| Compound | Case | Method | Average effective coordination number of Y | Average length of bonds to Y [Å] | Average effective coordination number of Hf | Average length of bonds to Hf [Å] | Average effective coordination number of Ta | Average length of bonds to Ta [Å] |
|---|---|---|---|---|---|---|---|---|
| tetragonal P42/nmc HfO$_{2}$ with Y and Ta substituting 3.12% and 3.12% of the cations, respectively | stress-free, Hf$_{30}$YTaO$_{64}$ SQS supercell, one configuration | r2SCAN+rVV10 | 7.6 | 2.295 | 6.6 | 2.136 | 4.9 | 1.961 |